First-principles data

1. a free-standing (100) film of 12 cation layers cut from tetragonal (P42/nmc) HfO2, indexed on a 3.6 × 3.6 × 5.2 Å cell, bare: r2SCAN+rVV10 (remark: not checked against measurements; it may have no barrier to the lower form; only metastable) CN_eff (cation layer 7 from the higher-E_vac side) 6.8, CN_eff (cation layer 8 from the higher-E_vac side) 6.3, CN_eff (cation layer 9 from the higher-E_vac side) 6.6, CN_eff (cation layer 10 from the higher-E_vac side) 6.2, CN_eff (cation layer 11 from the higher-E_vac side) 6.6, CN_eff (cation layer 12 from the higher-E_vac side) 5.7